Computed values

tetragonal Ba<sub>7</sub>Bi<sub>3</sub>O<sub>2</sub>(101) [I4/mmm], terminated by BaO over Ba and, on the other side, terminated by Ba over Bi / r²SCAN+rVV10 / surface energy averaged over both terminations: 0.55 J/m2 / average tensile surface stress (τ<sub>11</sub> + τ<sub>22</sub>)/2: 0.7 N/m
tetragonal Pt<sub>5</sub>ZnAs(100) [P4/mmm], terminated by Pt<sub>2</sub>Zn over Pt<sub>3</sub>As and, on the other side, terminated by Pt<sub>3</sub>As over Pt<sub>2</sub>Zn / DFT (r2SCAN) / surface energy averaged over both terminations: 1.74 J/m2 / average tensile surface stress (τ<sub>11</sub> + τ<sub>22</sub>)/2: 2.1 N/m
hexagonal La<sub>2</sub>Ni<sub>2</sub>GeSi(0001) [P-6m2], terminated by half a plane of La over NiSi and, on the other side, terminated by half a plane of La over NiGe / DFT (r2SCAN) / surface energy averaged over both terminations: 1.40 J/m2 / average tensile surface stress (τ<sub>11</sub> + τ<sub>22</sub>)/2: 0.2 N/m
tetragonal Be<sub>2</sub>SnGeP<sub>4</sub>(101) [I-4], terminated by half a plane of Be over P / DFT (r2SCAN) / surface energy averaged over both terminations: 1.20 J/m2 / average tensile surface stress (τ<sub>11</sub> + τ<sub>22</sub>)/2: 1.2 N/m
cubic CaAu<sub>5</sub>(111) [F-43m], terminated by half a plane of Au over Au and Ca and, on the other side, terminated by half a plane of Au over 3 Au / DFT (r2SCAN) / surface energy averaged over both terminations: 0.88 J/m2 / average tensile surface stress (τ<sub>11</sub> + τ<sub>22</sub>)/2: 1.3 N/m
monoclinic MnCoYBaO5 [#6], (100) slab, CoMnO3-terminated, with BaYO2 beneath and, on the other side, BaYO2-terminated, with CoMnO3 beneath / DFT (r2SCAN) / surface energy averaged over both terminations: 1.26 J/m2 / average tensile surface stress (τ<sub>11</sub> + τ<sub>22</sub>)/2: 2.6 N/m
cubic Laves phase CaPt<sub>2</sub>(110), terminated by Pt over CaPt and, on the other side, terminated by CaPt over Pt / DFT (r2SCAN) / surface energy averaged over both terminations: 1.54 J/m2 / average tensile surface stress (τ<sub>11</sub> + τ<sub>22</sub>)/2: 0.6 N/m
triclinic Ag<sub>3</sub>AuF<sub>12</sub>(010) [P-1], terminated by half a plane of F over 2 F and F and, on the other side, terminated by half a plane of F over Ag<sub>2</sub>F<sub>2</sub> / DFT (r2SCAN) / surface energy averaged over both terminations: 0.46 J/m2 / average tensile surface stress (τ<sub>11</sub> + τ<sub>22</sub>)/2: 0.2 N/m
orthorhombic ScRuGe<sub>2</sub>(010) [Pbam], terminated by 2 Ge over 2 Sc and, on the other side, terminated by 2 Ge over ScGe<sub>2</sub> / DFT (r2SCAN) / surface energy averaged over both terminations: 1.55 J/m2 / average tensile surface stress (τ<sub>11</sub> + τ<sub>22</sub>)/2: 0.9 N/m
cubic lead diselenide (PbSe<sub>2</sub>) [Pa-3], (111) surface plane, terminated by half a plane of Pb over Se / r²SCAN+rVV10 / surface energy averaged over both terminations: 0.43 J/m2 / onset of empty surface states below the bulk CB edge: 0.20 eV / average tensile surface stress (τ<sub>11</sub> + τ<sub>22</sub>)/2: 0.4 N/m
cubic gadolinium dodecaboride (GdB<sub>12</sub>) [Fm-3m], (110) surface plane, terminated by 5 B over 5 B and, on the other side, terminated by GdB<sub>2</sub> over 5 B / DFT (r2SCAN) / surface energy averaged over both terminations: 2.93 J/m2 / average tensile surface stress (τ<sub>11</sub> + τ<sub>22</sub>)/2: 1.9 N/m
Dy2Pd2In [P4/mbm], (110) surface, ending in Dy over 2 In and, on the other side, ending in Pd over Dy2Pd2 / DFT (r2SCAN) / surface energy averaged over both terminations: 1.33 J/m2 / average tensile surface stress (τ<sub>11</sub> + τ<sub>22</sub>)/2: 1.1 N/m
CuAu-I-type platinum manganese(100), terminated by Pt over Mn and, on the other side, terminated by Mn over Pt / DFT (r2SCAN) / surface energy averaged over both terminations: 2.19 J/m2 / average tensile surface stress (τ<sub>11</sub> + τ<sub>22</sub>)/2: 1.1 N/m
monoclinic In<sub>3</sub>AlN<sub>4</sub>(001) [Cm], terminated by In over N and N and, on the other side, terminated by In over N / DFT (r2SCAN) / surface energy averaged over both terminations: 2.14 J/m2 / average tensile surface stress (τ<sub>11</sub> + τ<sub>22</sub>)/2: 1.1 N/m
cubic Th<sub>6</sub>Mg<sub>23</sub>(110) [Fm-3m], terminated by 2 Mg over 2 Th and, on the other side, terminated by Th<sub>2</sub>Mg<sub>11</sub> over 2 Mg / DFT (r2SCAN) / surface energy averaged over both terminations: 0.97 J/m2 / average tensile surface stress (τ<sub>11</sub> + τ<sub>22</sub>)/2: 0.9 N/m
orthorhombic Ba<sub>8</sub>IrPt<sub>2</sub>Au(110) [Cmmm], terminated by Ba over Ba and 2 Pt and, on the other side, terminated by 2 Ba over IrAu / DFT (r2SCAN) / surface energy averaged over both terminations: 0.53 J/m2 / average tensile surface stress (τ<sub>11</sub> + τ<sub>22</sub>)/2: 0.3 N/m